Calculated properties

## ordered SnSe0.5S1.5 (R-3m, rhombohedral), +1.2% biaxial strain in the (0001) plane
DD-r2SCANH results
theoretical VBM–CBM gap: 1.85 eV

## Cd2ScGe (P4/mmm), on the lattice of Mg2ScGe
hybrid DFT (HSE06) results
theoretical VBM–CBM gap: 0.00 eV

## AuNd2Si2Zn (P-6m2, hexagonal)
hybrid DFT (HSE06) results
theoretical VBM–CBM gap: 0.00 eV

## F3LiPb (R3m, rhombohedral)
DFT (r2SCAN) results
theoretical VBM–CBM gap: 4.76 eV

## Al4CoFe2Mn5 (I4mm, tetragonal)
DFT (r2SCAN) results
theoretical VBM–CBM gap: 0.00 eV

## ordered Sr0.25Ca0.75Cl2 (Pm-3m, cubic)
GW (G₀W₀@r2SCAN) results
theoretical VBM–CBM gap: 7.88 eV

## IrLiTe2 (P-3m1, trigonal), +2.25% shear strain between [11-20] and [1-100]
hybrid DFT (HSE06) results
theoretical VBM–CBM gap: 0.50 eV

## PtS6Zr2 (P-3m1, trigonal)
DFT-LDA results
theoretical VBM–CBM gap: 0.57 eV

## C2GaO6Rb (R-3, rhombohedral), on the lattice of RbAlC2O6
optB86b-vdW results
theoretical VBM–CBM gap: 3.92 eV

## HfZn (Pm-3m)
PBEsol+SOC results
theoretical VBM–CBM gap: 0.00 eV

## 9R-zinc sulfide
GW (G₀W₀@r2SCAN) results
theoretical VBM–CBM gap: 3.64 eV
expt.: ZnS (sphalerite, F-43m): band gap = 3.8 eV (p-type)

## Ag8F6S (R-3, rhombohedral)
r2SCANh+SOC results
theoretical VBM–CBM gap: 0.97 eV

## SiTa (P213, cubic)
hybrid DFT (HSE06) results
theoretical VBM–CBM gap: 0.00 eV

## Mo2IrSi3 (P4/mmm), +2% biaxial strain in the (110) plane
DFT (r2SCAN) results
theoretical VBM–CBM gap: 0.00 eV

## monoclinic hafnium molybdate (C2/c, monoclinic)
hybrid DFT (HSE06) results
theoretical VBM–CBM gap: 4.44 eV

## Au2CuSn (R3m, rhombohedral)
HSE03 results
theoretical VBM–CBM gap: 0.00 eV